Formula, System, Theory, Remark, Result
gaseous Sb(NMe2)2, name: bis(dimethylamido)antimony, binary-encounter-Bethe (BEB) theory on Hartree-Fock orbitals with an ωB97M-V threshold, not checked against measurements, electron-impact ionisation rate coefficient for Maxwellian electrons at kT = 2 eV 1.3e-15 m³/s; electron-impact ionisation rate coefficient for Maxwellian electrons at kT = 3 eV 6.8e-15 m³/s; electron-impact ionisation rate coefficient for Maxwellian electrons at kT = 5 eV 3.4e-14 m³/s; electron-impact ionisation rate coefficient for Maxwellian electrons at kT = 10 eV 1.5e-13 m³/s
"H transfer from adsorbed CH3OH to adsorbed acac, giving Hacac* + CH3O*, on Ru(10-11)", "Hacac: acetylacetone (enol), acac: acetylacetonate", harmonic transition-state theory on r2SCAN+rVV10//rev-vdW-DF2, the same calculation in rev-vdW-DF2 missed its lab check on barriers, "log10 of the forward rate constant in site⁻¹ s⁻¹ at 200 °C and unit coverages 7.0; log10 of the forward rate constant in site⁻¹ s⁻¹ at 300 °C and unit coverages 7.9; log10 of the forward rate constant in site⁻¹ s⁻¹ at 400 °C and unit coverages 8.6; log10(k_rev/s⁻¹) at 300 °C, per site at unit coverages 8.1"